Formula & Symmetry & Case & Method & Remark & Conduction-band effective mass [m0] \\
\hline
MgBeHg$_{4}$S$_{6}$ & Cm, #8 & - & r2SCAN & - & 0.15 \\
Cd$_{4}$HgSeTe$_{4}$ & I$\bar{4}$, #82 & - & TASK & - & 0.11 \\
Ba$_{3}$SrO$_{3}$ & R3m, #160 & - & r2SCAN & - & 0.36 \\
SbNO & Cc & - & HSE06 & - & 0.47 \\
Rh$_{4}$Bi$_{3}$PS$_{4}$ & R3, #146 & - & r2SCAN & - & 0.46 \\
scandium oxide bromide & Pmmn, #59 & freestanding sheet, N = 3 layers & HSE06+D3(BJ) & - & 1.05 \\
Hf$_{5}$SSe$_{8}$Te & Cm, #8 & - & vdW-DF2 & doubtful & 0.48 \\
Pb$_{3}$Hg$_{3}$SeTe$_{5}$ & Cm, #8 & - & r2SCAN & - & 0.31 \\
MgZn5Ge3O12 & P1 & - & r2SCAN & - & 0.32 \\
Zn$_{4}$SSe$_{2}$Te & Amm2, #38 & - & PBEsol & - & 0.10 \\
SrCa$_{2}$V$_{2}$O$_{8}$ & C2/m, #12 & - & mBJ & doubtful & 2.96 \\
Cs$_{2}$K$_{2}$Na$_{4}$TeSe$_{3}$ & Pm, #6 & - & PBEsol & - & 0.24 \\
InGa$_{3}$P$_{3}$Sb & P3m1, #156 & - & HISS+SOC & doubtful: the gap is so narrow that the bands may be inverted & 0.19 \\
Bi5SbS2Te7 & Cm & - & LDA & doubtful & 0.14 \\
BaSrPBr & R3m & - & MS0 & - & 0.51 \\
strontium carbonate & Ama2, #40 & - & PBEsol & - & 0.74 \\
MgHgTe$_{2}$ & Pmn2$_{1}$, #31 & - & PBEsol & - & 0.07 \\
CuNbO$_{3}$ & P$\bar{1}$, #2 & - & BEEF-vdW & - & 1.42 \\
NaLiSeO$_{4}$ & I$\bar{4}$, #82 & - & r2SCAN+D3(BJ) & - & 0.64 \\
Cs4BiSbO5 & Cm & - & r2SCAN & doubtful: two programs disagree under PBEsol & 1.36 \\
dicesium pentafluoroaluminate & P4/mmm, #123 & - & MGGAC & - & 0.69 \\
HfZrSnS$_{6}$ & R3, #146 & - & TASK & - & 0.60 \\
Ag$_{3}$Cd$_{2}$HgP$_{3}$S$_{12}$ & C2, #5 & - & r2SCAN & - & 0.32 \\
Mg$_{2}$Ge$_{2}$SbAs$_{2}$P & C2, #5 & - & PBEsol & - & 0.09 \\